{"compound": "La2InGa2", "space_group": "Cmmm, No. 65", "method": "anisotropic Eliashberg theory in r2SCAN", "superconducting transition temperature from anisotropic Eliashberg theory in r2SCAN, including any correction for spin-orbit coupling [K]": 1.2}